Calculated properties

According to RPBE on rescaled rev-vdW-DF2 geometries, near-surface Cl diffusion into the Si-terminated TaSi2(10-12) slab (Cl coverage 1.0 atoms/nm², from the most stable surface site to the most stable subsurface site up to 2.15 Å deep) (remark: not checked against measurements; a host atom moved far off its site; the saddle leads to a state with a displaced host atom) has an overall barrier (without zero-point energy) of 6.85 eV.
According to r²SCAN, ZrB2 in #191 (AlB2-type crystal, [10-10] tensile test, cell otherwise free to relax) has a strain energy (at 12.5% tensile strain) of 172.8 meV/atom.
At the r²SCAN level, interstitial-type O defect near the boundary of non-crystalline ZrO2 on non-crystalline Al2O3 (depth 0.2 Å in a-Al2O3 from interface 2, q = 0: 1 Al, 1 O and 2 Zr neighbours, q = -2: 1 Al and 2 Zr neighbours) (remark: one site in one model; a metastable level in HSE06; the same calculation in HSE06 missed its lab check) shows a transition level above valence band of amorphous ZrO2 (0/-1) of 1.44 eV.
According to optB86b-vdW on r²SCAN geometries, the Na_Al defect in NbAl3 in #139 (most stable of the symmetry-inequivalent sites) (remark: not checked against measurements) has a solution energy (against bulk Na and bulk Al) of 2.44 eV.
According to RPBE, diffusion of the pair of substitutional W and a vacancy on Al sites in bulk Al3Sc (remark: the same calculation in r2SCAN missed its lab check) has a migration barrier of 2.18 eV.
According to r²SCAN, the recoil ejection of C from the surface of diamond(111), with one H on each top C atom (outward normal recoil of C (4 C-C surface bonds, depth 1.59 Å below the top atom), cell area 0.88 nm², 0 K) (remark: this method missed its lab check on differences between elements' cohesive energies) has a frozen-atom removal energy (to take neutral C far away with every atom frozen) of 15.20 eV.
According to r²SCAN+rVV10, vacancy-compensated Ca-doped Pca2₁ Hf0.5Zr0.5O2, Ca on 6.25% of cation sites and vacancies on 3.12% of O sites (on a (111) polar-phase template at -2% epitaxial strain, in its own energetically favored orientation, one Hf15Zr15Ca2O62 quasirandom configuration) has an effective coordination number of Ca of 6.0, a mean bond length of Ca of 2.292 Å, an effective coordination number of Hf of 6.6, a mean bond length of Hf of 2.111 Å, an effective coordination number of Zr of 6.5 and a mean bond length of Zr of 2.126 Å.
At the r²SCAN level, calcium and zirconium co-doped AlN, hexagonal BN-like polymorph with planarity enforced, 16.7% and 16.7% of cation sites respectively (in-plane lattice fixed to that of wurtzite (0001) at +3% biaxial strain, one Al32Ca8Zr8N48 special quasirandom structure) (remark: not checked against measurements) shows an energy relative to the wurtzite film of 160.9 meV per formula unit.
At the rev-vdW-DF2 level, the loss of one H atom from adsorbed BH3 to the Mo(321) surface, leaving BH2* and H*, at a chlorine precoverage of 7.2 atoms per nm² (cell cross-section 1.11 nm^2) (remark: this method missed its lab check on clean surfaces' barriers; the layer rearranges into a higher form than its reference, and a lower one may exist; any barrier to entering the layer is left out) shows an energy of the transition state relative to the gas-phase reactant of -2.34 eV.
At the r²SCAN+rVV10 level, a shorted metal-ferroelectric-metal structure of Pca2_1 Hf0.5Zr0.5O2(111) with Ru(0001) as top and bottom electrodes (6 cation planes thick, ordered alloy, hcp Ru strained to fit the film, abrupt single-domain model, polarization counted from cubic fluorite, with Al in place of the metal of the electrode's first plane at its top interface, polarized toward the top interface, planes counted from the interface that the polarization points away from) (remark: not checked against measurements) shows a density of states at the Fermi level in cation plane 1 of 0.076 per eV per cation, a density of states at the Fermi level in cation plane 2 of 0.0045 per eV per cation, a density of states at the Fermi level in cation plane 3 of 0.00024 per eV per cation, a density of states at the Fermi level in cation plane 4 of 0.00020 per eV per cation, a density of states at the Fermi level in cation plane 5 of 0.0041 per eV per cation and a density of states at the Fermi level in cation plane 6 of 0.098 per eV per cation.
According to r²SCAN+rVV10, the reaction BH3 → BH2* + H* (dissociative adsorption) on adsorbate-free Co(0001) (periodic surface cell, 0.84 nm²) (remark: not checked against measurements) has an adsorption energy before reaction (negative if bound) of -2.41 eV, a reaction energy (from the separated reactants to the product) of -2.34 eV and a reaction energy (from the separated reactants to the product, at the best site found) of -2.40 eV.
According to r²SCAN on r²SCAN+rVV10 geometries, a Hf atom (bonded to 4 Cl, and to Si of the surface) of intact adsorbed HfCl4 on bare Si(111), with adatoms and rest atoms (2×2) (coverage 0.65 per nm²) (remark: the real surface's full reconstruction is left out; partly dissociated, with a bond stretched by over 18%; at best metastable, as a reacted form is lower; less sure, as electrons probably drifted into a level that the hole pulls down) has a Bader charge of Hf (with the core hole, counting its charge) of 1.90 e and an adsorbate's gain of Bader electrons with the core hole (which overstates the charge transfer) of 0.72.
At the r²SCAN-D4//ωB97X-D3(BJ) level, the gas-phase dissociation PdMe2(PMe3) → PdMe(PMe3) + CH3 (remark: not checked against measurements) shows a bond dissociation energy at 0 K of 1.98 eV.
At the ωB97M-V/SMD//B3LYP-D4 level, Si–N bond rupture upon H3PO4 attack on the silicon nitride model compound SiF3-NHSiH3 in aqueous media (6 additional explicit H₂O, etchant at 1 mol L⁻¹, associative reaction path) (remark: this method missed its lab check; the change with temperature is unreliable; ωB97M-V's Si-N barriers are far below those from measured etch rates) shows a Gibbs energy barrier at 80 °C (largest rise from the reactants or any minimum reached first) of 45.1 kJ/mol, a log10 of the Eyring rate per bond in s⁻¹ (80 °C, 1 mol/L of etchant) of 6.2, a Gibbs energy barrier at 160 °C (largest rise from the reactants or any minimum reached first) of 59.9 kJ/mol and a log10 of the Eyring rate per bond in s⁻¹ (160 °C, 1 mol/L of etchant) of 5.7.
According to HSE06 (partly with r²SCAN force constants) + T-matrix and Boltzmann transport, As on O's site in rutile SnO2 in P42/mnm (charge +3, As relaxed off the site, like an interstitial beside a vacancy, no free-carrier scattering, 1e20 defects/cm³, averaged over directions) (remark: the same calculation in r2SCAN missed its lab check on dopants that give free carriers; the defect's scattering is probably a little low) has a lattice thermal conductivity at 200 K of 29.2 W/(m K), a lattice thermal conductivity at 400 K of 18.0 W/(m K) and a lattice thermal conductivity at 600 K of 13.3 W/(m K).
According to HSE06 on r²SCAN geometries, an O atom (bonded to 2 In and 1 Ga; 3.58 Å from the defect) at an O vacancy (charge +2; the missing O was bonded to 1 In, 1 Ga and 1 Zn; nearest metals Zn at 1.7 Å, Ga at 1.9 Å, In at 2.3 Å, Ga at 3.5 Å and Ga at 3.8 Å) in amorphous InGaZnO_x (In/Ga/Zn molar ratio 2/3/1) (remark: such values missed their lab check; a learned potential made the glass) has a quadrupole coupling C_Q of ¹⁷O of 6.70 MHz.
According to r²SCAN ΔSCF on r²SCAN+rVV10 geometries, a Cl atom (in Cl5Mo; bonded to Mo; accepting an H bond from O; one of 5 alike) of reacted MoCl5 (turned into Cl5HMoO (with OH from the slab, with no bond to the surface)) on α-Al2O3 (0001) (hydroxylated, bridging OH: 15.3 nm⁻²) (surface concentration Γ = 0.73 nm⁻²) (remark: not checked against measurements; other products may be lower) has a core-level Cl 2p3/2 binding-energy shift (relative to Cl bonded to H in gaseous HCl) of -4.83 eV, an initial-state part of the Cl 2p3/2 shift (relative to Cl bonded to H in gaseous HCl) of -2.00 eV and a final-state (screening) part of the Cl 2p3/2 shift (relative to Cl bonded to H in gaseous HCl) of -2.83 eV.
At the optB88-vdW//rev-vdW-DF2 level, Al(CH3CH(CH2)CH3)Cl2* → Al(CH3CH(CH2)CH3)Cl* + Cl* on the Al/Ru-terminated RuAl(110) surface (remark: this method puts whole depositions too far uphill) shows a reaction energy (each species adsorbed separately) of 0.18 eV.
At the optB88-vdW//rev-vdW-DF2 level, CuI adsorbed on Al-terminated θ-CuAl2(001) precovered with 19.2 H per nm² (1.46 nm² cell) (remark: the same calculation in rev-vdW-DF2 missed its lab check on clean surfaces) shows an adsorption energy (negative if bound) of -3.27 eV and a change in adsorption energy from the clean surface (positive if weaker) of -0.09 eV.
At the r²SCAN+rVV10 with HSE06 band edges level, the Mn_i defect in monoclinic As2Se3 in #14 (remark: a lower state may be missing) shows a zero phonon line (hole capture at charge 0) of 1.22 eV and a relaxation energy (hole capture at charge 0) of 1.03 eV.
At the r²SCAN-D4//ωB97X-D3(BJ) level, the IrF6···H2O2 precursor complex on the gas-phase protolysis pathway to Ir(OOH)F5 + HF (multiplicity = 4) (remark: not checked against measurements; strong spin-orbit coupling is left out) shows an enthalpy at 298 K relative to the separated reactants of -67.7 kJ/mol.
According to r²SCAN, vacancy-mediated manganese diffusion in NbN in #187 (substituting for Nb, as a complex with a vacant Nb site) has a Bader charge of Mn (in the lowest state) of 1.07 e, a magnetic moment of Mn (in the lowest state) of 3.61 μB, a relaxation volume (in the lowest state) of -6.6 Å³, a shortest Mn-N distance (in the lowest state) of 2.25 Å and a shortest Mn-Nb distance (in the lowest state) of 2.81 Å.
At the r²SCAN-D4/SMD//B3LYP-D4 level, Ge–Si bond cleavage in Ge(SiH3)3-SiH3 (a cluster model of SiGe) by HF together with H3O⁺ in aqueous solution (extra explicit H2O: 3, etchant: 1 mol/L, preassociated, pathway: direct, no adduct) (remark: this method missed its lab check; a lower path may exist; ωB97M-V's barriers for Ge and SiGe are far above those from measured etch rates) shows a Gibbs energy barrier at 25 °C (largest rise from the reactants or any minimum reached first) of 194.0 kJ/mol and a log10 of the Eyring rate per bond in s⁻¹ (25 °C, 1 mol/L of preassociated etchant) of -21.2.
According to HSE06, Hf on Zr's site in monoclinic ZrO2 in P21/c has a distance from the Hf atom to its nearest neighbour, O (charge 0) of 2.06 Å and a displacement of the Hf atom from the lattice site (charge 0) of 0.01 Å.